Calculated properties

crystal, case, theory, remark, result
Mo(110) with adsorbed Mo(C6H6)2, -, RPBE//rev-vdW-DF2, the same calculation in rev-vdW-DF2 missed its lab check, "ΔE_ads (negative for stable adsorption) -0.17 eV; formation energy relative to Mo(s), CH4(g) and H2(g) 15.68 eV"
substitutional aluminum on an tantalum site in a-TaN, unweighted average over sites, RPBE on r²SCAN geometries, not checked against measurements; a learned potential made the glass; some hops don't start from their lowest state; sites were chosen for an easy hop of the host's atom, "solute–vacancy binding energy for an adjacent Ta vacancy (positive = attraction) 0.18 eV; Q − Q_self for the vacancy hop, with Ta as the self-diffusing atom (barrier difference less binding) -1.45 eV"
the gas-phase reaction Cu(acac)2 + H2 → CuH(acac) + Hacac, acac: acetylacetonato, ωB97M(2)//PBE0-D3(BJ), not checked against measurements, "heat of reaction at 298 K (ΔH, negative if exothermic) 138.0 kJ mol⁻¹"
dissociative electron attachment to gas-phase PtOCl yielding PtCl⁻ + O, -, ωB97M-V//ωB97X-D3(BJ), not checked against measurements; a ground state's spin is unsure; spin-contaminated, thermochemical reaction threshold ΔE(0 K) 1.57 eV
polar orthorhombic Hf0.5Zr0.5O2 (space group 29) with cation-site Sc at 6.25% and compensating O vacancies on 1.56% of the O sublattice, "-2% biaxially strained (111) film, disorder represented by a single Hf15Zr15Sc2O63 SQS, concerted polarization flip, polar and spacer layers exchanging roles", r2SCAN, the same calculation in r2SCAN+rVV10 missed its lab check; real films switch at far lower fields, "forward intrinsic coercive field (maximum-slope estimate from the switching path) 9.5 MV/cm; intrinsic coercive field from max. dE/dP along the path, backward switching 8.5 MV/cm"
hexagonal La2O3, Ag on the La site, r²SCAN with HSE06 band edges, less sure for a partly filled d or f shell; r2SCAN misplaces the host's 4f levels; the host's gap may be too narrow, ε(2+/0) − Ev 1.19 eV; Ec − ε(2+/0) 4.09 eV; ε(0/2-) − Ev 1.78 eV; Ec − ε(0/2-) 3.50 eV; ε(2-/4-) − Ev 4.93 eV; Ec − ε(2-/4-) 0.35 eV
OH-terminated amorphous HfO2 (6.7 OH nm⁻²), "surface Hf atom (bonded to 7 O; 2.6 Å below the adsorbate-free surface's top heavy atom) beside intact adsorbed HfCp(NMe2)3, coverage = 0.84/nm2", PBEsol ΔSCF on r²SCAN+rVV10 geometries, "its lab check passed, but had no case like this; one small patch, and a learned potential made the glass; at best metastable, as a reacted form is lower; a bond of the surface opens; less sure for a transition metal in a compound", Hf 4f7/2 CLS relative to the substrate component 0.48 eV
bare TiN(100), "etch step *NH + HBr(g) → Br (on 1 Ti) + *NH-H (HBr splitting its H-Br bond; once the site has reacted with 1 HBr), 1.16 nm² cell", transition-state theory on rev-vdW-DF2//r²SCAN+rVV10, not checked against measurements, "base-10 logarithm of the forward rate per unoccupied site in s⁻¹, from the gas at 1 Torr, 250 °C 3.5; base-10 logarithm of the forward rate per unoccupied site in s⁻¹, from the gas at 1 Torr, 600 °C 3.3; lg(k/s⁻¹) at 25 °C, reactant already adsorbed 3.5; lg(k/s⁻¹) at 250 °C, reactant already adsorbed 7.6; lg(k/s⁻¹) at 600 °C, reactant already adsorbed 9.8"
substitutional aluminum on an tantalum site in a-Ta50N32O18, unweighted average over sites, PBEsol on r²SCAN geometries, not checked against measurements; a learned potential made the glass; some hops don't start from their lowest state; sites were chosen for an easy hop of the host's atom, solute–vacancy binding energy for an adjacent Ta vacancy (positive = attraction) 0.35 eV
dissociative electron attachment to gas-phase SiHBr2I yielding SiHBr2⁻ + I, -, r²SCAN-D4//ωB97X-D3(BJ), not checked against measurements, thermochemical reaction threshold ΔE(0 K) 0.60 eV
amorphous In-Ga-Zn-O (In:Ga:Zn = 3:1:1), "In atom (with a share of the trapped electrons; neighbours O at 2.18, 2.19, 2.25, 2.26 and 2.63 Å; nearest metal In at 2.81 Å; 2.8 Å from the defect) at interstitial H (charge -1; as a hydroxyl; nearest metals In at 2.5 Å, Zn at 2.7 Å, In at 2.7 Å, In at 2.8 Å and In at 3.1 Å)", LAK ΔSCF on r²SCAN geometries, "not checked against measurements; a learned potential made the glass; it may ionize in a larger cell; metals trap two of the electrons, and in HSE06 such forms are almost never as stable as charge +1; includes a lasting rearrangement of the glass; without the cell's charged background, about 0.2 eV higher per unit of positive charge", In 3d core-level shift (CLS) from the mean In binding energy in the pristine film -0.41 eV
aqueous-phase reaction between H3PO4 and Zr(OH)3(NH2) giving Zr(OH)3(OP(O)(OH)2) and NH3, "un-ionized molecules at 1 M in pure water, without explicit solvation", LC-ωPBE-D3(BJ)/SMD//B3LYP-D4, checked against only a few measurements, Gibbs free energy of reaction at 25 °C -91.5 kJ mol⁻¹
gaseous RhMe(CO), name: carbonyl(methyl)rhodium, ωB97X-D3(BJ), -, vibrational zero-point energy 1.191 eV; lowest harmonic frequency 75 1/cm; highest harmonic vibrational frequency 3147 1/cm
amorphous In-Ga-Zn oxide (In:Ga:Zn = 2:1:1), "H atom (neighbours Zn at 1.67 Å (which has 3 O), In at 1.96 Å (5 O); nearest O at 2.43 and 2.52 Å) at interstitial H (charge -1; as H on metal; nearest metals Zn at 1.7 Å, In at 2.0 Å, Ga at 2.7 Å, In at 3.2 Å and In at 3.3 Å)", HSE06 on r²SCAN geometries, "such values missed their lab check, which had only other elements; a learned potential made the glass; usually not the lowest form at this charge", ²H NMR quadrupolar coupling parameter C_Q 0.042 MHz; EFG asymmetry parameter η 0.67
an extra Sn atom in amorphous Ru50Ta50, "relaxed from the largest voids, mean over sites", r2SCAN, a learned potential made the glass, Bader charge of Sn at rest -0.04 e; atoms-in-molecules (AIM) volume of Sn at its stable site 18.0 Å^3; μ(Sn) at the equilibrium site 0.0 Bohr magnetons; dNN of Sn at its relaxed site 2.64 Å
"bare NiSi(010), in the setting Pnma, whose b is the shortest axis", "surface Ni atom (bonded to 3 Si, and to N of the adsorbate; level with the adsorbate-free surface's top heavy atom) beside intact adsorbed NO, coverage 0.89 per nm²", PBEsol ΔSCF on r²SCAN+rVV10 geometries, "its lab check passed, but had no case like this; the thin slab distorts; the surface is metastable, as it has a lower form; its calibration, in a metal, may not carry over; at best metastable, as a reacted form is lower", "Ni 2p3/2 BE (vs. EF, one-point calibration to experiment) 852.69 eV"
amorphous In-Zn oxide (In:Zn = 1:3), "H atom (neighbours Zn at 1.63 Å (which has 3 O), Zn at 1.86 Å (3 O), In at 2.30 Å (5 O); nearest O at 2.76 and 2.89 Å; H at 1.98 Å) at an O vacancy holding two H (charge +1; as two H on metals; the missing O was bonded to 1 In and 3 Zn; nearest metals Zn at 1.9 Å, Zn at 2.1 Å, Zn at 2.2 Å, In at 2.4 Å and Zn at 3.0 Å)", r2SCAN, a learned potential made the glass; the structure isn't a minimum in HSE06; this form is never the stable one in HSE06, ¹H isotropic hyperfine parameter a 202 MHz; principal hyperfine parameter Aii of ¹H (smallest in magnitude) 200 MHz; intermediate-magnitude principal value of the ¹H hyperfine tensor 201 MHz; ¹H A-tensor principal value (largest by absolute value) 205 MHz
Σ13 (320)[001] symmetric tilt grain boundary in diamond-cubic Ge, -, PBEsol, not checked against measurements, work of separation 1.68 J/m²
diamond cubic Si, "Hf interstitial, total spin moment of 2 μB in the +2 charge state and 3 μB in the +1 charge state", HSE06, the spin is unsure; such values missed their lab check, 0 K emission peak width (FWHM) for capture of a CBM electron by the +2 charge state 0.10 eV; emission bandwidth at 0 K for hole capture by a center of charge +1 0.11 eV
Ru(10-11) with adsorbed CH2CHCCH, -, r²SCAN+rVV10//rev-vdW-DF2, the same calculation in rev-vdW-DF2 missed its lab check on binding energies, free energy of adsorption with harmonic vibrational contributions at 200 °C and 10 Pa -3.26 eV; free energy of adsorption with harmonic vibrational contributions at 300 °C and 10 Pa -2.96 eV; free energy of adsorption with harmonic vibrational contributions at 400 °C and 10 Pa -2.66 eV
O vacancy occupied by two H in amorphous In-Ga oxide with In:Ga = 1:2, avg. over sites, HSE06, a learned potential made the glass; not checked against measurements; a larger cell would probably lower r2SCAN's barrier at some sites, "lowest one-step barrier height ΔE‡ for converting a pair of M–H species to H2 (q = 0) 1.91 eV; lowest single-step Ea (2 M–H → M–H + O–H, q = 0) 1.30 eV"
rutile TiO2 with 2 Al for Ti and 1 O vacancy in 8 formula units, "lowest arrangement found, (110) film at -2% biaxial strain, space group Cm", PBEsol, not checked against measurements, "min. optical phonon freq. at Γ (23 atoms/cell, no NAC) 89 1/cm; ω_max(Γ) (optical modes, 23-atom cell, no LO-TO splitting) 874 1/cm"
bare Cu(111), "reaction Hf(OtBu)4 → C16H35HfO4* + H* (by C-H scission; Hf(OtBu)4 = tetrakis(tert-butoxo)hafnium) at a full inhibitor layer of aniline (bound by aniline → C6H6N* + ½ H2; 5.4 per nm²), less one molecule per cell,, 1.48 nm² cell, gas at 10 Pa", transition-state theory on r²SCAN+rVV10, not checked against measurements; assumes that the H is carried off; with estimated vibrations, "log10(r_net / s⁻¹) per site at 150 °C, competing reactions neglected -29.5; log10(r_net / s⁻¹) per site at 250 °C, competing reactions neglected -25.0; log10(r_net / s⁻¹) per site at 350 °C, competing reactions neglected -21.8"
"H2(a) → 2 H(a), IrAl(110), Al/Ir termination", -, r²SCAN+rVV10//rev-vdW-DF2, not checked against measurements, ΔrE for separately adsorbed species -1.43 eV